Simulation summary

Q: What does DD-PBE0 on HSE06 geometries give for a Mg substitutional on Si adjacent to a N substitutional on O in quartz (silica) (P3$_2$21, #154) (charge +1, spin 1, about C1 symmetry, nucleus: Mg with 4 O at 1.84 to 2.19 Å, part of the defect, 3.49 Å from the atom with the most spin) (remark: the isotropic part lacks core polarization)?
A: The isotropic ²⁵Mg hyperfine coupling a is 0.08 MHz and the axial ²⁵Mg hyperfine coupling b (A∥ = a + 2b) is -0.10 MHz.

Task: estimate the CCSD(T)//PBE0-D3(BJ) result for the gas-phase reaction SeCl(OSiMe3) → SeCl + OSiMe3 (remark: not checked against measurements).
Answer: bond dissociation enthalpy at 298 K 281.7 kJ/mol

Task: estimate the HSE06+D3(BJ)//r2SCAN+rVV10 result for a single Cu atom adsorbed on clean AlN(10$\bar{1}$0) (remark: the same calculation in r2SCAN+rVV10 missed its lab check on metal adatoms).
Answer: adsorption energy from the free atom (negative if bound) -2.177 eV

Q: What does r2SCAN+rVV10 give for the reaction O-H* + HfCp(OMe)3 → O-Hf(C5H5)(OMe)2* + MeOH (HfCp(OMe)3 = (cyclopentadienyl)trimethoxohafnium) on amorphous TiO$_2$ surface with an OH density of 4.1 nm⁻² (1.46 nm² supercell) (remark: one patch of a glass that a learned potential made)?
A: The H-O distance at the transition state (a bond that the reaction forms) is 1.26 Å, the Hf-O distance at the transition state (a bond that the reaction forms) is 2.26 Å, the O-H distance at the transition state (a bond that the reaction breaks) is 1.18 Å and the lower bound on the transition state's imaginary frequency is 1024 cm-1.

Q: What does r2SCAN give for the Σ3 (112)[1$\bar{1}$0] symmetric tilt CSL boundary in CsCl-type NiAl with Al substituted by Mn (solute on the Al site 1.3 Å away from the interface plane, boundary area of 0.80 nm² per solute atom) (remark: not checked against measurements)?
A: The segregation energy from a substitutional site in bulk NiAl (negative if bound) is -0.15 eV.

Task: estimate the binary-encounter-Bethe (BEB) theory on Hartree-Fock orbitals with an ωB97M-V threshold result for gaseous Hf(NH3) (name: amminehafnium) (remark: not checked against measurements; Hartree-Fock's electronic state may differ from DFT's).
Answer: total electron-impact ionization cross section at 8 eV 3.26 Å², total electron-impact ionization cross section at 10 eV 5.53 Å², total electron-impact ionization cross section at 12 eV 7.16 Å², total electron-impact ionization cross section at 15 eV 8.80 Å², total electron-impact ionization cross section at 20 eV 10.5 Å² and total electron-impact ionization cross section at 30 eV 12.0 Å²

Q: What does transition-state theory on HSE06-D3(BJ)//r2SCAN+rVV10 (no better than guessing on published processes) give for the initial uptake of SiH3Cl with no inhibitor on bare Si(100), with buckled dimers (p(2×2)) versus amorphous Al2O3 with 7.2 OH per nm² (precursor at 10 Pa) (remark: r2SCAN+rVV10 missed its lab check on sticking probabilities; first steps on ideal surfaces, not a film's selectivity; one patch of a glass that a learned potential made; the slab has a lower form; this approach missed its lab check on selectivity; uptake on Al2O3 may be too high)?
A: The log10 of the uptake rate on bare Si over that on Al2O3 (400 °C) is 1.2, the log10 of the uptake rate on bare Si over that on Al2O3 (500 °C) is 1.2 and the log10 of the uptake rate on bare Si over that on Al2O3 (600 °C) is 0.6.

Q: What does PBE0-D3(BJ)/SMD//B3LYP-D4 with no outer waters give for the aqueous equilibrium [MoO3(OH)]⁻ + C2H2O4 ⇌ [MoO2(C2O4)(OH)(H2O)]⁻ (ligand, in any protonation state: oxalate) (remark: not checked against measurements, and ωB97M-V/SMD's mean absolute error on binding constants is 8.1 log units)?
A: The log10 of the equilibrium constant at 25 °C is 5.8.

Task: estimate the rev-vdW-DF2 result for the band of the bend of OH bonded to Hf (mixed with the bend of OH bonded to two Hf; the lower in wavenumber of 2 such; one mode per cell) on a-HfO$_2$ (6.7 OH/nm²) (cell area 1.2 nm²) (remark: such values missed their lab check in r2SCAN+rVV10; one small patch, and a learned potential made the glass).
Answer: harmonic wavenumber 521 cm-1

Task: estimate the ωB97M-V//ωB97X-D3(BJ) result for the gas-phase dissociation Ga(SiMe3)Cl2⁺ → Ga(SiMe3)Cl + Cl⁺ (remark: not checked against measurements).
Answer: dissociation energy at 0 K 8.51 eV

Task: estimate the HSE06 on r2SCAN geometries result for an In atom (bonded to 6 O; 3.39 Å from the defect) at interstitial H (charge -1; as a hydroxyl; nearest metals Zn at 2.6 Å, In at 2.6 Å, In at 2.7 Å, Ga at 3.0 Å and In at 3.4 Å) in amorphous phase of InGaZnO$_4$ (270 K/ps quench) (remark: such values missed their lab check, which had only other elements; a learned potential made the glass; metals trap two of the electrons, and in HSE06 such forms are almost never as stable as charge +1).
Answer: quadrupole coupling C_Q of ¹¹⁵In -98 MHz

Q: What does ωB97M-V//ωB97X-D3(BJ) give for the reaction GeCl$_3$(NSi$_2$H$_6$)(g) → GeCl$_3$(g) + NSi$_2$H$_6$(g) (remark: not checked against measurements)?
A: The bond dissociation energy at 0 K is 3.81 eV.

Task: estimate the r2SCAN+rVV10 result for AlN (wurtzite), Zn content 8.33% and Hf content 8.33% of cation sites ((0001) layer biaxially strained by +3%, one Al$_{40}$Zn$_4$Hf$_4$N$_{48}$ quasirandom cell, no configurational averaging) (remark: not checked against measurements).
Answer: static permittivity perpendicular to c (at fixed strain) 9.15 and static permittivity along c (at fixed strain) 12.35

Q: What does HSE06 give for Cr on Si's site in beta-Si3N4 (P63/m) (charge 0, spin 1, about Cs symmetry, nucleus: Cr with 4 N at 1.79 to 1.84 Å, part of the defect and with the most spin)?
A: The net spin on the atom (in its Voronoi cell) is 1.916 electrons, the net s spin on the atom (in its PAW sphere) is 0.018 electrons, the net p spin on the atom (in its PAW sphere) is 0.010 electrons and the net d spin on the atom (in its PAW sphere) is 1.896 electrons.

Q: What does ωB97M-V//ωB97X-D3(BJ) give for gaseous TiCl2(NEtMe)⁻ (anion of: dichloro(ethylmethylamido)titanium)?
A: The ground-state spin multiplicity is 3.

Task: estimate the B2GP-PLYP-D3(BJ)//ωB97X-D3(BJ) result for the reaction RhH(PF$_3$)(g) + e⁻ → RhH⁺(g) + PF$_3$(g) + 2e⁻ (remark: not checked against measurements).
Answer: thermochemical threshold energy at 0 K 10.82 eV

Task: estimate the B2GP-PLYP-D3(BJ)//ωB97X-D3(BJ) result for the gas-phase dissociative electron attachment e⁻ + HNiPr2 → NHiPr⁻ + iPr (parent molecule: diisopropylamine) (remark: not checked against measurements).
Answer: thermochemical threshold energy at 0 K 2.64 eV

Task: estimate the RPBE//r2SCAN+rVV10 result for the reaction Ru(tmm)(CO)3 → Ru(CO)3* + tmm* (Ru(tmm)(CO)3 = tricarbonyl(trimethylenemethane)ruthenium) on disordered RuO$_2$ layer on Ru(0001), with 3.8 OH per nm² (a model of ruthenium's native oxide) (1.57 nm² supercell) (remark: r2SCAN+rVV10 missed its lab check on barriers; its electronic state is in doubt; one patch of a glass that a learned potential made).
Answer: transition-state energy (relative to the separated reactants) 2.97 eV

Task: estimate the HSE06 result for interstitial hydrogen near the SiO$_2$-on-Si$_{0.5}$Ge$_{0.5}$(001) interface, Si$_{0.5}$Ge$_{0.5}$ strained to Si (depth 2.1 Å in Si$_{0.5}$Ge$_{0.5}$ (interface 1), 2-fold Si coordination for q = +1, 1-fold for q = -1) (remark: one site in one model; its depth differs with its charge).
Answer: net spin moment (charge state -1) 0.00 μB, length of the H atom's shortest bond, to Si (charge state -1) 1.666 Å and intrinsic atomic orbital (IAO) charge of the H atom (charge state -1) -0.24 e

Q: What does CCSD(T)//ωB97X-D3(BJ) give for the reaction MoO$_2$F(g) + e⁻ → MoOF⁺(g) + O⁻(g) + e⁻ (remark: not checked against measurements; some of this molecule's thresholds have a large triples correction)?
A: The thermochemical threshold energy at 0 K is 13.48 eV.

Task: estimate the B3LYP-D4/C-PCM result for the transition state in the aqueous oxidation of the Si-H bond of SiH(SiH3)2-H (a cluster model of silicon) by Cl2 (3 further explicit waters, etchant at 1 mol/L, one-step oxidation; at this point: Si-O forms, H-Cl forms, Si-H breaks, Cl-Cl breaks and 2 H transfers).
Answer: Si-H distance (bond to the leaving group) 1.544 Å, magnitude of the imaginary frequency 61 cm-1, Si-O distance (forming bond) 2.821 Å and angle between the forming bond and the bond to the leaving group 173 degrees

Task: estimate the ωB97X-D3(BJ) result for the product complex of the gas-phase reaction Si(CH3)3(NHSi(CH3)3) + HOSiH2OSiH2OH → Si(CH3)3(OSiH2OSiH2OH) + Si(CH3)3(NH2) (singlet; second reactant: a molecular model of a pair of neighbouring silanols; surface modeled: silica).
Answer: Si-N distance (bond that the reaction breaks) 4.20 Å, Si-N Mayer bond order (bond that the reaction breaks) 0.00, H-O distance (bond that the reaction breaks) 2.20 Å, H-O Mayer bond order (bond that the reaction breaks) 0.03, Si-O distance (bond that the reaction forms) 1.66 Å and Si-O Mayer bond order (bond that the reaction forms) 1.02

Task: estimate the r2SCAN on r2SCAN+rVV10 geometries result for the reaction Ge-O + H2 → Ge-H + H-O of one molecule with one Ge-O bond in GeO$_2$ in non-crystalline form (representative scissile bond of 1.74 Å, attacked Ge center 4-fold coordinated by O, departing O 2-fold by Ge with a bond angle of 126°) (remark: barely checked against measurements; a learned potential made the glass; probably about 0.2 eV too low, to judge by coupled cluster on molecules; reducing the cations instead may be far more favourable).
Answer: transition-state energy (relative to the free gas and the empty glass) 2.17 eV and activation barrier (from the molecule's lowest state beside the bond) 2.17 eV

Task: estimate the r2SCAN on r2SCAN+rVV10 geometries result for a surface In atom (bonded to 3 As; 0.7 Å below the surface's top heavy atom; one of 6 alike) of clean (110)-oriented InAs surface.
Answer: Bader charge of In (ground state) 0.72 e and Bader charge of In (with the core hole, counting its charge) 0.77 e

Task: estimate the r2SCAN-D4//ωB97X-D3(BJ) result for the gas-phase dissociative electron attachment e⁻ + VOF → VF + O⁻ (remark: not checked against measurements).
Answer: thermochemical threshold energy at 0 K 4.96 eV

Q: What does r2SCAN on PBEsol geometries give for Al randomly substituted for Sc in scandium trialuminide (Pm$\bar{3}$m, #221) (23% of Sc sites, equivalent to 5.8 per 100 total lattice sites)?
A: The density of states at the Fermi level is 0.38 states/(eV atom).

Q: What does r2SCAN give for a Ni substitutional on Ti in tetragonal perovskite BTO (remark: the perfect host is probably unstable at 0 K)?
A: The Bader charge of the Ni atom (defect charge 0) is 1.52 e and the Bader charge of the Ni atom (defect charge -2) is 1.31 e.

Q: What does r2SCAN+rVV10 give for Al$_{0.67}$Sc$_{0.33}$N (wurtzite), Mg content 8.33% and Ti content 8.33% of cation sites (unstressed, disorder represented by a single Al$_{24}$Sc$_{16}$Ti$_4$Mg$_4$N$_{48}$ quasirandom cell)?
A: The density is 3.420 g/cm³, the effective polar phonon frequency (perpendicular to c) is 600 cm-1 and the effective polar phonon frequency (along c) is 443 cm-1.

Task: estimate the r2SCAN result for pyrite-type copper diselenide (r2SCAN-optimized geometry).
Answer: ballistic conductance per area (across the (001) plane) 0.469 ×10¹⁵ S/m², ballistic conductance per area (across the (110) plane) 0.486 ×10¹⁵ S/m² and ballistic conductance per area (across the (111) plane) 0.509 ×10¹⁵ S/m²

Task: estimate the scalar-relativistic r2SCAN result for the xenon–mercury neutral-atom pair in isolation (state: lowest found, energy reference: free atoms) (remark: not checked against measurements).
Answer: interaction energy (1.5 Å apart) 48.11 eV, interaction energy (1.6 Å apart) 33.38 eV, interaction energy (1.8 Å apart) 16.58 eV, interaction energy (2 Å apart) 8.560 eV, interaction energy (2.2 Å apart) 4.576 eV and interaction energy (2.4 Å apart) 2.499 eV

Q: What does binary-encounter-Bethe (BEB) theory on Hartree-Fock orbitals with an ωB97M-V threshold give for gaseous ZnEt(OSiMe3) (name: ethyl(trimethylsiloxo)zinc) (remark: not checked against measurements)?
A: The total electron-impact ionization cross section at 10 eV is 0.0665 Å², the total electron-impact ionization cross section at 12 eV is 0.564 Å², the total electron-impact ionization cross section at 15 eV is 2.14 Å², the total electron-impact ionization cross section at 20 eV is 6.89 Å², the total electron-impact ionization cross section at 30 eV is 13.8 Å² and the total electron-impact ionization cross section at 50 eV is 19.6 Å².

Task: estimate the B3LYP-D4/C-PCM with no outer waters result for [Ir(NH$_3$)(H$_2$O)$_5$]³⁺ in aqueous solution (octahedrally coordinated, singlet spin state).
Answer: highest harmonic wavenumber 3773 cm-1